We ran MACE-MPA-0 (machine-learned potential) on MnPd4Cu4 (space group I4/mmm) and found that its stiffness matrix element C44 is 87.18 GPa, its ν_VRH is 0.324, its longitudinal acoustic velocity (polycrystalline average) is 4.770 km/s, its transverse wave speed cT in a polycrystalline solid is 2.434 km/s and its Debye temperature ΘD from the average sound velocity is 338.0 K.
When Mg3BN3 (space group P4/mmm) is calculated with PET-MAD-S 1.6 (machine-learned potential), the stiffness matrix element C44 is 18.00 GPa, the ν_VRH is 0.315, the longitudinal acoustic velocity (polycrystalline average) is 8.148 km/s, the transverse wave speed cT in a polycrystalline solid is 4.236 km/s and the Debye temperature ΘD from the average sound velocity is 640.5 K.
When Ta2NbSi2 (space group P4/mbm) is calculated with PET-OMAD-S (machine-learned potential), the stiffness matrix element C44 is 120.3 GPa, the highest zone-center phonon frequency of the computed cell is 465.3 1/cm, the ΔH_mix relative to Nb3Si2 (P4/mbm) and Ta3Si2 (P4/mbm) is 10.49 meV per atom, the ν_VRH is 0.264, the longitudinal acoustic velocity (polycrystalline average) is 5.546 km/s and the transverse wave speed cT in a polycrystalline solid is 3.140 km/s.
We ran PET-OMAD-S (machine-learned potential) on PtAg5 (space group P-62m) and found that its stiffness matrix element C44 is 39.40 GPa, its ν_VRH is 0.352, its longitudinal acoustic velocity (polycrystalline average) is 3.886 km/s, its transverse wave speed cT in a polycrystalline solid is 1.858 km/s and its Debye temperature ΘD from the average sound velocity is 245.4 K.